DFT results

Q: What does r2SCAN meta-GGA give for YIn₇ [Fm3̄m, #225]?
A: The mean Bader charge on yttrium atoms is 1.48 e and the mean Bader charge on indium atoms is -0.21 e.

Task: estimate the r2SCAN meta-GGA result for Cu₃Sc₂(SeO₃)₆ [P2₁/c, #14].
Answer: net magnetic moment μ 0.00 Bohr magnetons per atom

Q: What does r²SCAN+rVV10 give for Ba₆Bi₃O [Cmc2₁, #36]?
A: The net spin moment with SOC is 0.81 μB per formula unit.

Task: estimate the r2SCAN meta-GGA result for LaNiPdAs2 [P4/nmm].
Answer: ε2^inter(0.5 eV) 54, ε2^inter(0.75 eV) 48, ε2^inter(1 eV) 33, ε2^inter(1.25 eV) 19, ε2^inter(1.5 eV) 16 and ε2^inter(2 eV) 14

Q: What does r2SCAN meta-GGA give for K₂Ni₂ZrS₄ [P1̄, #2]?
A: The atomic volume is 20.3 Å3/atom.

Q: What does r2SCAN meta-GGA give for W3Pt2N [P4132]?
A: The ε2^inter(0.5 eV) is 113, the ε2^inter(0.75 eV) is 71, the ε2^inter(1 eV) is 45, the ε2^inter(1.25 eV) is 47, the ε2^inter(1.5 eV) is 37 and the ε2^inter(2 eV) is 33.

Q: What does r²SCAN+U give for Li2UBr6 [C2/m]?
A: The C11 is 14.2 GPa, the C12 is 5.8 GPa, the C13 is 6.7 GPa, the C22 is 25.9 GPa, the C23 is 9.6 GPa and the C33 is 37.8 GPa.

Task: estimate the r²SCAN+U+rVV10 shifted to the HSE06 gap result for Rb₂CoCl₅ [P2/m, #10].
Answer: theoretical absorption onset relative to the band gap 0.06 eV, direct absorption edge (α = 10 μm⁻¹) 2.18 eV, direct absorption coefficient at 589 nm 3.6 per μm and η_max of an ideal 0.5 μm thick solar cell (direct transitions only) 26.6 %

Q: What does r2SCAN meta-GGA give for Nd₂MoO₄(SeO₃)₂ [P1̄, #2] (remark: 4f levels left out)?
A: The formation energy relative to the convex hull is 0.0 meV per atom and the theoretical density is 5.32 g/cc.

Task: estimate the r²SCAN+U+rVV10 result for NH₄Fe(HCO₂)Cl₂ [C2/c, #15].
Answer: Vzz at the N nucleus -0.69 ×10²¹ V/m², asymmetry parameter of the electric field gradient at N 0.93, size of the N NMR quadrupolar coupling CQ 0.341 MHz, highest-frequency N NQR line 0.335 MHz, Vzz at the Fe nucleus 16.4 ×10²¹ V/m² and asymmetry parameter of the electric field gradient at Fe 0.01

Task: estimate the r2SCAN meta-GGA result for LaCeAg2O2Se2 [P4mm].
Answer: theoretical minimum vertical gap between the valence and conduction bands 0.18 eV

Q: What does r²SCAN+U give for CuHgF₄ [I4/mcm, #140]?
A: The mean Bader charge on copper atoms is 1.42 e, the mean Bader charge on mercury atoms is 1.41 e and the mean Bader charge on fluorine atoms is -0.71 e.

Task: estimate the r²SCAN+U result for Na9U3Si4O20F2 [P2/m].
Answer: mean Bader charge on sodium atoms 0.89 e, mean Bader charge on uranium atoms 3.00 e, mean Bader charge on silicon atoms 3.32 e, mean Bader charge on oxygen atoms -1.43 e and mean Bader charge on fluorine atoms -0.89 e

Task: estimate the r2SCAN meta-GGA result for Cu₅AgAu₂ [Pbam, #55].
Answer: reflectance dip wavelength 400 nm and minimum reflectance of the dip 43 %

Q: What does r²SCAN+rVV10 give for KLiS₅ [P1̄, #2]?
A: The formation energy per atom is -0.61 eV per atom.

Q: What does r²SCAN+U+rVV10 give for CsMn₂GeI₈ [C2/m, #12]?
A: The site-resolved magnetic moment (Mn) is 4.46 μ_B and the site-resolved magnetic moment (Ge) is -0.12 μ_B.

Task: estimate the r2SCAN meta-GGA result for Ra₂AgF₆ [Cmce, #64].
Answer: mean Bader charge on silver atoms 1.20 e, mean Bader charge on radium atoms 1.77 e and mean Bader charge on fluorine atoms -0.79 e

Task: estimate the r²SCAN+rVV10 result for K3As11 [Pbcn].
Answer: As–As nearest-neighbor distance 2.39 Å and minimum K–As interatomic distance 3.30 Å

Task: estimate the r²SCAN+rVV10 result for Sr₃Ca₄Bi₄ [Immm, #71].
Answer: free-carrier plasma frequency 1.49 eV, root-mean-square Fermi velocity 3.05 ×10⁵ m/s, electrical resistivity times electron MFP 72.2 ×10⁻¹⁶ Ω m², minimum plasma frequency 0.45 eV, max. plasma freq. 1.86 eV and best-axis ρλ 47.7 ×10⁻¹⁶ Ω m²

Task: estimate the r²SCAN+rVV10 result for (C₆H₆O₂)(C₁₀H₂N₄) [P1̄, #2].
Answer: N 2p orbital occupancy per atom 3.5 and band center ε_2p − E_VBM of occupied N states -4.60 eV

Task: estimate the r²SCAN+rVV10 shifted to the HSE06 gap result for C₁₀H₁₇N₅O₅ [P2₁, #4].
Answer: direct absorption edge (α = 1 μm⁻¹) 5.44 eV, theoretical absorption onset relative to the band gap 0.21 eV, direct absorption edge (α = 10 μm⁻¹) 5.83 eV, direct absorption coefficient at 589 nm 0.00 per μm and η_max of an ideal 0.5 μm thick solar cell (direct transitions only) 0.0 %

Q: What does r²SCAN+rVV10 give for InSn(BF₄)F₂ [C2, #5]?
A: The hole effective mass along b is 0.48 m_0, the hole effective mass at 20° from the c* axis is 2.2 m_0 and the hole eff. mass (20° from a) is 2.9 m_0.

Task: estimate the r2SCAN meta-GGA result for LiYbAlCl6 [P-31c].
Answer: minimum Al–Cl interatomic distance 2.34 Å, minimum Li–Cl interatomic distance 2.52 Å and minimum Yb–Cl interatomic distance 2.76 Å

Q: What does r²SCAN+rVV10 give for CsHgScI6 [C2]?
A: The Vzz at the Cs nucleus is 2.50 ×10²¹ V/m², the asymmetry parameter of the electric field gradient at Cs is 0.35, the size of the Cs NMR quadrupolar coupling CQ is 0.207 MHz, the highest-frequency Cs NQR line is 0.044 MHz, the Vzz at the Sc nucleus is -2.94 ×10²¹ V/m² and the asymmetry parameter of the electric field gradient at Sc is 0.02.